First-principles data

Within HSE06 hybrid DFT, Pb on Al's site in ScAl7N8 (Cm) (an ordered alloy, on the 2a site with 4 N neighbours at a mean 1.91 Å) (remark: this method missed its lab check) is found to have a highest stable defect charge state of 1 e.

Mn_Ge in alpha-quartz GeO2 was studied in DD-RSH-CAM (remark: the carriers may be the host's own; a charge may not be stable; this method missed its lab check), where its highest stable defect charge state equals 3 e.

Au_i in rhombohedral Bi2Te3 (R-3m) was studied in DD-RSH-CAM (remark: a charge may not be stable; a lower state may be missing; a further charge may be stable; this method missed its lab check), where its highest stable defect charge state equals 1 e and its lowest stable net charge equals -1 e.

Mn_i in As2Se3 (C2/m) was studied in r²SCAN+rVV10 with HSE06 band edges (remark: a lower state may be missing; a further charge may be stable; this method missed its lab check), where its highest stable defect charge state equals 2 e and its lowest stable net charge equals -1 e.

Within DD-RSH-CAM, K_B in c-BAs (remark: a charge may not be stable) is found to have a highest stable defect charge state of 2 e.

Within HSE06 hybrid DFT, Ir_In in ZnInGaO4 (R3m) (remark: a charge may not be stable; the carriers may be the host's own) is found to have a highest stable defect charge state of 3 e.

Li_i in InAlP2 (P-4m2) was studied in DD-RSH-CAM (remark: a lower state may be missing; this method missed its lab check), where its highest stable defect charge state equals 1 e and its lowest stable net charge equals 0.00 e.

Na_Be in wurtzite BeO (P63mc) was studied in r²SCAN with HSE06 band edges (remark: a further charge may be stable; this method missed its lab check), where its highest stable defect charge state equals 0.00 e and its lowest stable net charge equals -1 e.

A substitutional bismuth impurity at the aluminum site in InAl3P4 (indium aluminum phosphide) (P-43m, #215) (alloy with ordered site occupancies) was studied in DD-RSH-CAM, where its highest stable defect charge state equals 2 e and its lowest stable net charge equals 0.00 e.

Ir on Bi's site in rhombohedral Bi2Se3 (R-3m) was studied in r²SCAN+rVV10 with HSE06 band edges (remark: a charge may not be stable; this method missed its lab check), where its highest stable defect charge state equals 1 e and its lowest stable net charge equals 0.00 e.

Within DD-RSH-CAM, Ag on Cd's site in zinc-blende CdTe (F-43m) (remark: a further charge may be stable; this method missed its lab check) is found to have a highest stable defect charge state of 0.00 e and a lowest stable net charge of -1 e.

K_Pb in rock-salt PbS was studied in HSE06 hybrid DFT (remark: this method missed its lab check), where its highest stable defect charge state equals 0.00 e and its lowest stable net charge equals -1 e.

Sc_Zr in HfZrO4 (P21) (an ordered alloy) was studied in r²SCAN with HSE06 band edges (remark: this method missed its lab check), where its highest stable defect charge state equals 1 e and its lowest stable net charge equals -1 e.

Pb_Ba in rhombohedral BaTiO3 was studied in DD-RSH-CAM (remark: a further charge may be stable), where its highest stable defect charge state equals 2 e and its lowest stable net charge equals 0.00 e.

Within DD-RSH-CAM, Te on As's site in Al2SbAs (P-4m2) (an ordered alloy) (remark: a further charge may be stable; this method missed its lab check) is found to have a highest stable defect charge state of 1 e and a lowest stable net charge of 0.00 e.

Re_In in InAl7N8 (Cm) (an ordered alloy) was studied in r²SCAN with HSE06 band edges (remark: a charge may not be stable), where its highest stable defect charge state equals 4 e.